{"compound": "MgLaPd2Ga", "space_group": "I-4m2", "system": "neutral Ga vacancy, 25-atom cell", "method": "r2SCAN", "density of electronic states g(E) within roughly 0.4 eV on either side of the Fermi level [states/eV per atom]": 0.528}
{"compound": "AuNi₅Se₈", "space_group": "I4̄m2", "system": "Te_Se defect (next to 1 Au and 3 Ni), on 1 of 16 sublattice sites", "method": "r2SCAN", "density of electronic states g(E) within roughly 0.4 eV on either side of the Fermi level [states/eV per atom]": 0.601}
{"compound": "L21 TiCu₂Al", "system": "Re_Cu defect, dopant: Re, 25%", "method": "HSE12s+SOC", "density of electronic states g(E) within roughly 0.4 eV on either side of the Fermi level [states/eV per atom]": 0.393}
{"compound": "Y2ZnAl", "space_group": "Amm2", "system": "Li substituting for Zn, 1 in 6", "method": "optPBE-vdW", "density of electronic states g(E) within roughly 0.4 eV on either side of the Fermi level [states/eV per atom]": 1.060}
{"compound": "Ba₂AlTe₄", "space_group": "P2₁/m", "system": "neutral V_Ba defect (9-fold site), 28 atoms per supercell", "method": "AM05", "remark": "doubtful", "density of electronic states g(E) within roughly 0.4 eV on either side of the Fermi level [states/eV per atom]": 0.060}
{"compound": "Sr₂RhNi₃Sb₄", "space_group": "C222", "system": "Cu_Ni defect (4-fold site), on 1 of 9 sublattice sites", "method": "HSE06", "density of electronic states g(E) within roughly 0.4 eV on either side of the Fermi level [states/eV per atom]": 0.415}
{"compound": "Ti6Bi2As", "space_group": "P31m", "system": "neutral As-on-Bi antisite, 27-atom cell", "method": "PBEsol", "density of electronic states g(E) within roughly 0.4 eV on either side of the Fermi level [states/eV per atom]": 0.954}
{"compound": "Y₆CuSe₃S₂", "space_group": "C2/m", "system": "P_S defect, on 1 of 8 sublattice sites", "method": "PBEsol", "density of electronic states g(E) within roughly 0.4 eV on either side of the Fermi level [states/eV per atom]": 0.421}
{"compound": "SrCu₂Si₂", "space_group": "I4/mmm", "system": "Li_Cu defect, on 1 of 10 sublattice sites", "method": "r2SCAN", "density of electronic states g(E) within roughly 0.4 eV on either side of the Fermi level [states/eV per atom]": 0.321}
{"compound": "Y₃Pd₁₂Bi", "space_group": "P4/mmm", "system": "neutral V_Pd defect (site 5 of 5), 32 atoms per supercell", "method": "r2SCAN", "density of electronic states g(E) within roughly 0.4 eV on either side of the Fermi level [states/eV per atom]": 0.371}
{"compound": "HfTi₄C₂N₃", "space_group": "C2/m", "system": "neutral V_N defect (next to 2 Hf and 4 Ti), 30 atoms per supercell", "method": "rev-vdW-DF2", "density of electronic states g(E) within roughly 0.4 eV on either side of the Fermi level [states/eV per atom]": 0.330}
{"compound": "LaYAl₂", "space_group": "I4/mmm", "method": "LDA (VWN)", "density of electronic states g(E) within roughly 0.4 eV on either side of the Fermi level [states/eV per atom]": 0.504}
{"compound": "Ti2MoNi", "space_group": "Fm-3m", "method": "PBEsol", "density of electronic states g(E) within roughly 0.4 eV on either side of the Fermi level [states/eV per atom]": 0.666}
{"compound": "ScPt₆In", "space_group": "P4/mmm", "system": "Ge_In defect, on 1 of 4 sublattice sites", "method": "MS-PBEl", "density of electronic states g(E) within roughly 0.4 eV on either side of the Fermi level [states/eV per atom]": 0.558}
{"compound": "HfZr₆N₇", "space_group": "C2/m", "method": "HSE12s", "density of electronic states g(E) within roughly 0.4 eV on either side of the Fermi level [states/eV per atom]": 0.272}
{"compound": "Sr₂IrCoSi₂", "space_group": "P4̄m2", "system": "neutral Arᵢ defect, 24 atoms per supercell", "method": "r²SCAN+rVV10", "density of electronic states g(E) within roughly 0.4 eV on either side of the Fermi level [states/eV per atom]": 0.464}